Computed values

DFT (r2SCAN) gives a dilute Mo impurity in Zr4N in Cmce a solution enthalpy ΔH_sol of molybdenum of 1.27 eV, an E_sol(Mo) at the solubility limit of 1.46 eV and a Mo impurity relaxation volume Ω_rel of -7.7 Å³.

DFT (r2SCAN) gives a dilute Mo impurity in Ta3W in Immm a solution enthalpy ΔH_sol of molybdenum of -0.45 eV, an E_sol(Mo) at the solubility limit of 0.03 eV, a Mo impurity relaxation volume Ω_rel of -0.4 Å³ and a Mo–vacancy binding energy of 0.01 eV.